Formula, Symmetry, System, Method, Calculated band gap [eV]
PbCdSSe(11-20), #160, 6.1 Å film, PBEsol, 2.00